[PBEsol on HSE06 geometries] monoclinic HfO2 (P2_1/c), Rh at an interstitial site, charge +2, spin 1/2, about Ci symmetry, nucleus: O with 1 Rh at 2.00 Å and 3 Hf at 2.13 to 2.21 Å, 2.0 Å from the atom with the most spin, mean of 2 alike: isotropic part of the ¹⁷O hyperfine tensor = -2.52 MHz, ¹⁷O anisotropic HFCC A_aniso (A∥ = A_iso + 2A_aniso) = -3.62 MHz, ¹⁷O nuclear quadrupole coupling e²Qq/h = -4.61 MHz, Voronoi spin population of the atom = 0.018 electrons
[r2SCAN on HSE06 geometries] monoclinic ZrO2 (P21/c), Ti on Zr's site next to interstitial O, charge +1, spin 1/2, about C1 symmetry, nucleus: O with 3 Zr at 2.06 to 2.14 Å and 1 O at 2.27 Å, 2.27 Å from the atom with the most spin (remark: in a test radical the isotropic part was over 25% off the all-electron value): isotropic part of the ¹⁷O hyperfine tensor = -28.5 MHz, ¹⁷O anisotropic HFCC A_aniso (A∥ = A_iso + 2A_aniso) = -24.3 MHz